First-principles data

[ωB97M-V//PBE0-D3(BJ)] gas-phase reaction GaMe2(OSiH3) → GaMe2 + OSiH3 (remark: not checked against measurements): bond dissociation enthalpy at 298 K = 473.5 kJ/mol, Gibbs energy of reaction at 298 K and 1 bar = 427 kJ/mol, Gibbs energy of reaction at 500 K and 1 bar = 392 kJ/mol, Gibbs energy of reaction at 700 K and 1 bar = 358 kJ/mol
[CCSD(T)//PBE0-D3(BJ)] the gas-phase reaction Mg(iPrCp)2 → Mg(iPrCp) + iPrCp (remark: not checked against measurements): bond dissociation enthalpy at 298 K = 340.0 kJ/mol
[PBE0-D3(BJ)] gas-phase reaction Ir(Me-amd)(chd) → Ir(chd) + Me-amd, Me-amd: N,N'-dimethylacetamidinato, chd: 1,3-cyclohexadiene (remark: not checked against measurements): bond dissociation enthalpy at 298 K = 466.5 kJ/mol, reaction entropy at 298 K and 1 bar = 201 J/(mol K)
[ωB97M(2)//PBE0-D3(BJ)] the gas-phase reaction LaCl3(NMe3) → LaCl3 + NMe3 (remark: not checked against measurements): bond dissociation enthalpy at 298 K = 145.4 kJ/mol
[r2SCAN-D4//PBE0-D3(BJ)] gas-phase reaction MoO(OMe)4 → MoO(OMe)3 + OMe (remark: not checked against measurements): bond dissociation enthalpy at 298 K = 288.8 kJ/mol
[ωB97M-V//PBE0-D3(BJ)] the gas-phase reaction NbI → Nb + I (remark: not checked against measurements; spin-orbit coupling is treated only roughly): bond dissociation enthalpy at 298 K = 291.3 kJ/mol, Gibbs energy of reaction at 298 K and 1 bar = 264 kJ/mol, Gibbs energy of reaction at 500 K and 1 bar = 246 kJ/mol, Gibbs energy of reaction at 700 K and 1 bar = 227 kJ/mol
[CCSD(T)//PBE0-D3(BJ)] gas-phase reaction PdCl2 → PdCl + Cl (remark: not checked against measurements; spin-orbit coupling is treated only roughly; a large T1 diagnostic): bond dissociation enthalpy at 298 K = 203.8 kJ/mol
[ωB97M(2)//PBE0-D3(BJ)] gas-phase reaction Ca(OMe)2 → Ca(OMe) + OMe (remark: not checked against measurements): bond dissociation enthalpy at 298 K = 388.5 kJ/mol
[PBE0-D3(BJ)] the gas-phase reaction ReCp(CO)2(PH3) → ReCp(CO)(PH3) + CO (remark: not checked against measurements; a ground state's spin is unsure): bond dissociation enthalpy at 298 K = 314.2 kJ/mol, reaction entropy at 298 K and 1 bar = 158 J/(mol K)
[ωB97M-V//PBE0-D3(BJ)] the gas-phase reaction Hf(SiMe3)(NMe2)3 → Hf(NMe2)3 + SiMe3 (remark: not checked against measurements): bond dissociation enthalpy at 298 K = 293.5 kJ/mol, Gibbs energy of reaction at 298 K and 1 bar = 237 kJ/mol, Gibbs energy of reaction at 500 K and 1 bar = 197 kJ/mol, Gibbs energy of reaction at 700 K and 1 bar = 157 kJ/mol
[ωB97M-V//PBE0-D3(BJ)] gas-phase reaction MoO2Cl2(CO) → MoO2Cl2 + CO (remark: this method missed its lab check; a ligand is only loosely held): bond dissociation enthalpy at 298 K = 5.9 kJ/mol, Gibbs energy of reaction at 298 K and 1 bar = -28 kJ/mol, Gibbs energy of reaction at 500 K and 1 bar = -53 kJ/mol, Gibbs energy of reaction at 700 K and 1 bar = -79 kJ/mol
[PBE0-D3(BJ)] the gas-phase reaction Hf(NMe2)4(NH3) → Hf(NMe2)4 + NH3 (remark: not checked against measurements): bond dissociation enthalpy at 298 K = 40.5 kJ/mol, reaction entropy at 298 K and 1 bar = 147 J/(mol K)
[PBE0-D3(BJ)] gas-phase reaction SiF(OMe)3 → Si(OMe)3 + F: bond dissociation enthalpy at 298 K = 658.9 kJ/mol, reaction entropy at 298 K and 1 bar = 149 J/(mol K)
[PBE0-D3(BJ)] gas-phase reaction BiI → Bi + I (remark: not checked against measurements; spin-orbit coupling is treated only roughly): bond dissociation enthalpy at 298 K = 207.6 kJ/mol, reaction entropy at 298 K and 1 bar = 94 J/(mol K)
[ωB97M-V//PBE0-D3(BJ)] gas-phase reaction HfI(OMe)3 → HfI(OMe)2 + OMe (remark: not checked against measurements): bond dissociation enthalpy at 298 K = 492.9 kJ/mol, Gibbs energy of reaction at 298 K and 1 bar = 440 kJ/mol, Gibbs energy of reaction at 500 K and 1 bar = 401 kJ/mol, Gibbs energy of reaction at 700 K and 1 bar = 362 kJ/mol
[PBE0-D3(BJ)] gas-phase reaction TiCpBr3 → TiCpBr2 + Br: bond dissociation enthalpy at 298 K = 279.8 kJ/mol, reaction entropy at 298 K and 1 bar = 137 J/(mol K)
[CCSD(T)//PBE0-D3(BJ)] gas-phase reaction Hf(tBu)(OMe)3 → Hf(OMe)3 + tBu (remark: not checked against measurements): bond dissociation enthalpy at 298 K = 276.3 kJ/mol
[PBE0-D3(BJ)] gas-phase reaction BMe2(iBu) → BMe2 + iBu (remark: not checked against measurements): bond dissociation enthalpy at 298 K = 405.8 kJ/mol, reaction entropy at 298 K and 1 bar = 196 J/(mol K)
[ωB97M-V//PBE0-D3(BJ)] the gas-phase reaction WO(NEtMe)4 → WO(NEtMe)3 + NEtMe (remark: not checked against measurements): bond dissociation enthalpy at 298 K = 225.9 kJ/mol, Gibbs energy of reaction at 298 K and 1 bar = 152 kJ/mol, Gibbs energy of reaction at 500 K and 1 bar = 102 kJ/mol, Gibbs energy of reaction at 700 K and 1 bar = 54 kJ/mol
[r2SCAN-D4//PBE0-D3(BJ)] gas-phase reaction Si(OMe)3(SMe) → Si(OMe)3 + SMe (remark: not checked against measurements): bond dissociation enthalpy at 298 K = 367.3 kJ/mol
[ωB97M-V//PBE0-D3(BJ)] the gas-phase reaction TaCl → Ta + Cl (remark: spin-orbit coupling is treated only roughly; a ground state's spin is unsure; the program warned about an electronic state): bond dissociation enthalpy at 298 K = 403.1 kJ/mol, Gibbs energy of reaction at 298 K and 1 bar = 375 kJ/mol, Gibbs energy of reaction at 500 K and 1 bar = 356 kJ/mol, Gibbs energy of reaction at 700 K and 1 bar = 336 kJ/mol
[ωB97M(2)//PBE0-D3(BJ)] gas-phase reaction BiH2(tBu) → BiH2 + tBu (remark: not checked against measurements): bond dissociation enthalpy at 298 K = 182.2 kJ/mol
[CCSD(T)//PBE0-D3(BJ)] the gas-phase reaction Hf(NMe2)3(SMe) → Hf(NMe2)3 + SMe (remark: not checked against measurements): bond dissociation enthalpy at 298 K = 392.6 kJ/mol
[CCSD(T)//PBE0-D3(BJ)] gas-phase reaction Cu(hfac)(vtms) → Cu(hfac) + SiMe3(vinyl), hfac: hexafluoroacetylacetonato, vtms: vinyltrimethylsilane: bond dissociation enthalpy at 298 K = 189.1 kJ/mol